When Ga11InAg (C2/m) is calculated with r2SCAN, the L* is 94, the CIE a* is 0.00, the b* (CIELAB color) is 0.00 and the C* (CIELAB color) is 0.00.